First-principles data

| compound | space group | system | functional | remark | result | measured |
|---|---|---|---|---|---|---|
| Rb4NaInLi2Te4 | I-42m | - | TASK | - | calculated lowest direct bandgap 2.565 eV | - |
| WTi2Mo2C5 | R3m | - | r²SCAN | - | cell volume per atom 10.3 A^3/atom | - |
| Sc2STe2 | R-3m | biaxial ε_∥ = -1.6%, (0001) plane | r2SCAN+rVV10 | - | DOS near E_F (about ±0.2 eV) 0.101 states/eV per atom; strain-induced change in total energy 4.811 meV/atom; ⟨σ_∥⟩ (tension positive) -1.709 GPa | - |
| FeCoPt | P63/mmc | - | MACE-MPA-0 (machine-learned potential) | - | cell volume per atom 13.1 A^3/atom | - |
| wolframite NiWO4 | - | [010] axis strained uniaxially by +4.5% | B1WC | - | magnetic moment 0.33 μB per atom | - |
| TaNbW2 | Fm-3m | - | r²SCAN | - | K_0 251 GPa | - |
| Ir2B3 | P6_3/mmc | - | r2SCAN+rVV10 | - | DOS near E_F (about ±0.2 eV) 0.214 states/eV per atom | - |
| chalcopyrite AgInSe2 | - | - | HSE06 | - | calculated bandgap 0.99 eV | band gap = 1.24 eV (chalcopyrite, direct) |
| CuOF | Pna2_1 | - | r²SCAN | doubtful: it includes the strain energy of another functional's geometry | enthalpy of formation -0.93 eV/atom | - |
| PbZrN2 | R-3m | - | AM05 | - | calculated lowest direct bandgap 1.111 eV | - |
| YMn2C2 | I4/mmm | ferromagnetically ordered | PBEsol | - | magnetic moment 0.22 μB per atom | - |
| ZnCoSe2 | P-4m2 | - | rVV10 | - | enthalpy of formation -0.19 eV/atom | - |